First-principles data

Formula  Case  Theory  Remark  NQCC C_Q for ²H [MHz]  Asymmetry parameter η of the electric field gradient tensor
In-Ga-Zn oxide (amorphous, 2:1:2 metal atomic ratio)  H atom (of a hydroxyl; nearest O at 1.003 and 1.61 Å; its O has In at 2.10 Å (which has 6 O), Zn at 2.15 Å (5 O), In at 2.38 Å (5 O)) at an O vacancy holding two H (charge +2; as one H on metal and a hydroxyl; the missing O was bonded to 2 In and 2 Zn; nearest metals In at 2.2 Å, In at 2.6 Å, Zn at 2.7 Å, Zn at 3.0 Å and In at 3.8 Å)  HSE06 on r2SCAN geometries  such values missed their lab check, which had only other elements; a learned potential made the glass; the structure isn't a minimum in HSE06  0.183  0.01